Calculated properties

Task: estimate the PBE0 result for C6H4ClNO2 [P1] (at 2 GPa).
Answer: computed E_g^dir 5.071 eV

Q: What does r2SCAN+SOC give for hexagonal Lu3RuGa2Zn3 [P-62m]?
A: The formation enthalpy is -0.47 eV atom⁻¹.

Task: estimate the MACE-MPA-0 (machine-learned potential) result for Co3CuPtNi3 [Fmmm].
Answer: bulk modulus K 198 GPa

Task: estimate the vdW-DF3-opt1 result for trigonal ZrSnSe2Te2 [P-3m1].
Answer: computed band gap 0.00 eV

Q: What does DFT (PBEsol) give for cubic Li2MoS4 [Fd-3m] (remark: without LO-TO splitting)?
A: The highest Γ-point phonon frequency is 459 cm^-1.

Task: estimate the HSE06+BSE result for orthorhombic SrMgO2 [Cmcm].
Answer: binding energy E_b of the lowest-energy direct exciton 0.632 eV, first bright exciton energy E_X 4.554 eV and BSE refractive index at 589 nm 1.906

Q: What does DFT (r2SCAN) give for Sn7Pb6Si [R3m]?
A: The electronic density of states near the Fermi level (within about 0.4 eV) is 0.185 states/eV per atom.

Q: What does hybrid DFT (HSE06) give for tetragonal CrZn [P4/nmm] (same cell size and shape as CrAl)?
A: The computed band gap is 0.00 eV.